{"compound": "Mo (molybdenum)", "space_group": "Im-3m", "system": "randomly distributed substitutional F on Mo sites, mean over directions with stationary atoms, 3.0 defects for every 100 sites of the host lattice", "method": "LDA + Kubo-Greenwood on PBEsol geometries", "remark": "many defects may have changed form on relaxing", "residual resistivity ρ0 [μΩ·cm]": 27.9, "concentration-normalised residual resistivity of the defects [μΩ cm per % of sites]": 9.3}
{"compound": "Pt", "space_group": "Fm-3m", "system": "free-standing 0.68 nm thick (111) film, 3 atomic layers, with 7.5 N atoms/nm² adsorbed in an ordered layer on the top face, 300 K, current along [1-21]", "method": "PBEsol", "remark": "not checked against measurements; the adsorbed layer is unstable against desorbing as molecules", "G_ball/W (ΔEF = -0.2 eV) [G₀/nm]": 10.5, "G_ball/W (ΔEF = -0.1 eV) [G₀/nm]": 10.5, "G_ball/W (ΔEF = +0.1 eV) [G₀/nm]": 8.44, "G_ball/W (ΔEF = +0.2 eV) [G₀/nm]": 7.99}